Within optB88-vdW//rev-vdW-DF2, the reaction MoCp(CO)2(NO)* → Mo(CO)2(NO)* + (Cp)* on Mo(110) (remark: this method puts whole depositions too far uphill) is found to have an energy of reaction with all species adsorbed separately of 0.31 eV.
the elementary step CHCHCCHCHC* + * → CCHCHCCHC* + H* on Ru(10-11) was studied in RPBE//rev-vdW-DF2 (remark: not checked against measurements), where its energy of reaction with all species adsorbed separately equals -0.49 eV.